We ran r²SCAN+rVV10 with the gap of G₀W₀@r²SCAN, with independent particles on wurtzite BeSe (P63mc) (gap: G0W0) and found that its highest principal long-wave refractive index is 2.29 and its energy of the single oscillator that stands for its dispersion is 8.4 eV. When ThSeS (F4̄3m) is calculated with r²SCAN with the gap of HSE06, with independent particles, the highest principal long-wave refractive index is 2.80 and the energy of the single oscillator that stands for its dispersion is 5.3 eV. When Cs₂S (P3̄m1) is calculated with r²SCAN with the gap of HSE06, with independent particles, the highest principal long-wave refractive index is 1.92 and the energy of the single oscillator that stands for its dispersion is 6.4 eV. We ran r²SCAN with the gap of HSE06, with independent particles on BeIn2S4 (Fd-3m) and found that its highest principal long-wave refractive index is 2.50 and its energy of the single oscillator that stands for its dispersion is 6.5 eV. When diamond (C) is calculated with r²SCAN+rVV10 with the gap of HSE06, with independent particles, the highest principal long-wave refractive index is 2.30 and the energy of the single oscillator that stands for its dispersion is 12.4 eV. We ran r²SCAN with the gap of HSE06, with independent particles on BeSi₂O₅ (Pnma) and found that its highest principal long-wave refractive index is 1.68 and its energy of the single oscillator that stands for its dispersion is 15.3 eV. We ran r²SCAN with the gap of HSE06, with independent particles on B₂PS (P3̄m1) and found that its highest principal long-wave refractive index is 2.71 and its energy of the single oscillator that stands for its dispersion is 6.6 eV. We ran r²SCAN with the gap of HSE06, with independent particles on GaAl₃O₆ (Ia3̄) and found that its highest principal long-wave refractive index is 1.75 and its energy of the single oscillator that stands for its dispersion is 13.4 eV.